Task: estimate the rev-vdW-DF2 result for the band of the bend of OH bonded to Ge (the lower in wavenumber of 2 such; one mode per cell) at the reacting site after the step Ge-O-H* + Hf(NMe2)4 → Ge-O-Hf(NMe2)3* + HNMe2 (earlier: GeCl4 binds at O-H and loses Cl as HCl, then H2O replaces the grafted group's Cl with OH, releasing HCl (three times)) on α-cristobalite SiO2(101) with 4.9 single silanols per nm² (1.6 nm² cell) (remark: not checked against measurements; the product may have lower forms).
Answer: integrated IR absorption intensity per cell, polarised along the surface normal 1.5 km/mol